DFT results

r2SCAN run on Co5Fe6Mn [Cmmm], dilute Cu dopant finished: dissolution energy of copper = -0.14 eV, heat of solution of copper at its solubility limit = -0.04 eV, volume change per Cu solute atom = -1.5 Å3, ΔH_sol(saturation) − ΔH_sol(elemental reference) = 0.09 eV
r2SCAN run on Ti5MoN6 [C2/m], dilute Cu solute finished: dissolution energy of copper = 1.40 eV, heat of solution of copper at its solubility limit = 1.40 eV, volume change per Cu solute atom = 0.2 Å3, ΔH_sol(saturation) − ΔH_sol(elemental reference) = 0.00 eV
r2SCAN run on Mo3Nb4Ti [P4mm], dilute Cu dopant finished: dissolution energy of copper = -0.39 eV, heat of solution of copper at its solubility limit = -0.04 eV, volume change per Cu solute atom = -2.7 Å3, ΔH_sol(saturation) − ΔH_sol(elemental reference) = 0.35 eV
r2SCAN run on Mn3Co8Si5 [Pm-3m], dilute Cu solute finished: dissolution energy of copper = 0.59 eV, heat of solution of copper at its solubility limit = 0.59 eV, volume change per Cu solute atom = 0.9 Å3, ΔH_sol(saturation) − ΔH_sol(elemental reference) = 0.00 eV
r2SCAN run on Nb2Ti [C2/m], dilute Cu dopant finished: dissolution energy of copper = 0.03 eV, heat of solution of copper at its solubility limit = 0.38 eV, volume change per Cu solute atom = -6.8 Å3, ΔH_sol(saturation) − ΔH_sol(elemental reference) = 0.35 eV
r2SCAN run on CoHf2Si2 [C2/m], dilute Cu dopant finished: dissolution energy of copper = -0.02 eV, heat of solution of copper at its solubility limit = 0.21 eV, volume change per Cu solute atom = 1.5 Å3, ΔH_sol(saturation) − ΔH_sol(elemental reference) = 0.23 eV
r2SCAN run on WMo3 [Fm-3m], dilute Cu solute finished: dissolution energy of copper = 1.15 eV, heat of solution of copper at its solubility limit = 1.15 eV, volume change per Cu solute atom = -3.4 Å3, binding energy of the copper–vacancy complex = 0.18 eV
r2SCAN run on NbHfC [Pmn21], dilute Cu dopant finished: dissolution energy of copper = 2.74 eV, heat of solution of copper at its solubility limit = 2.83 eV, volume change per Cu solute atom = -4.3 Å3, ΔH_sol(saturation) − ΔH_sol(elemental reference) = 0.09 eV